## CaBiO2Cl in R-3m
r²SCAN+rVV10 results
formation energy from the elements: -2.10 eV/atom

## (111) cubic LiLu<sub>2</sub>Pd surface in Fm-3m, No. 225, another cut
r2SCAN meta-GGA results
surface energy per unit area: 1.05 J/m^2

## B1 silver monochloride
r2SCAN meta-GGA results
net magnetization: 0.00 μB per atom

## orthorhombic Ni<sub>3</sub>Al<sub>2</sub>Si in Cmcm, No. 63, interstitial H
r2SCAN meta-GGA results
binding energy E<sub>b</sub> of one inserted H atom: -0.98 eV
change in cell volume induced by one extra hydrogen atom: 3.5 Å^3
change in total magnetic moment of the cell on adding one H atom: 0.00 μB

## orthorhombic BaNiP in Cmce, No. 64
r2SCAN meta-GGA results
formation energy from the elements: -1.02 eV/atom

## Rb3NaMg4H12 in Im-3m
r2SCAN meta-GGA results
net magnetization: 0.00 μB per atom

## orthorhombic SrCaZnF<sub>6</sub> in Cmc2<sub>1</sub>, No. 36
r2SCAN meta-GGA results
volumetric mass density: 4.14 g cm⁻³
E<sub>hull</sub> (compound itself excluded from the hull): 22 meV atom⁻¹
cohesive energy: 4.85 eV/atom

## (100) tetragonal SrCdSnS<sub>4</sub> surface in I-4, No. 82
r2SCAN meta-GGA results
ionization potential (semilocal DFT): 6.57 eV
electron affinity E<sub>ea</sub> calculated with a semilocal XC functional: 4.48 eV

## monoclinic RaPTe<sub>3</sub> in P2<sub>1</sub>/c, No. 14
r²SCAN+rVV10 results
formation energy from the elements: -0.83 eV/atom

## (001) orthorhombic CsNiRu<sub>2</sub>As<sub>3</sub> surface in Immm, No. 71, another cut, no spin
r²SCAN+rVV10 results
surface energy per unit area: 0.54 J/m^2

## Sc2In2Ti3N4 in R-3m
r2SCAN meta-GGA results
formation energy from the elements: -1.54 eV/atom

## (001) tetragonal SrLaRh<sub>2</sub>Si<sub>2</sub> surface in P4/nmm, No. 129
r²SCAN+rVV10 results
surface energy per unit area: 0.45 J/m^2

## NiSi2 on Si, type B, 1/3 Al in plane 0, doped to 3 × 10²⁰ cm⁻³
VASP (PBE) results
energy barrier for electrons: 0.571 eV
depth of the Fermi energy within the bands of the slab itself: 0.00 eV
log₁₀(p-type contact resistivity ρ<sub>c</sub>): -9.16 Ω cm²

## rhombohedral SrNdNi<sub>2</sub> in R3m, No. 160
r2SCAN meta-GGA results
remark: 4f moments left out; the magnetic order is undecided
largest atomic magnetic moment: 0.38 μB
J<sub>s</sub>: 0.00 T
magnitude of the spin polarisation of the Fermi-level density of states: 15 %
energy of the lowest non-ferromagnetic order relative to the ferromagnetic state: -1 meV per magnetic atom

## CaScPd2 in Fm-3m
r²SCAN+rVV10 results
formation energy from the elements: -0.71 eV/atom

## BP grown in a hydrogen ambient (10^−1 bar, 1100 °C, anion share 0.5) with Be at a doping level of 10^19.6 cm⁻³ and given a post-growth anneal at 600 °C
VASP (PBEsol with hybrid band edges) results
common logarithm of the number of holes per cubic centimeter: 19.59
acceptor energy level: 0.0792 eV
dopant supersaturation: 0.394 eV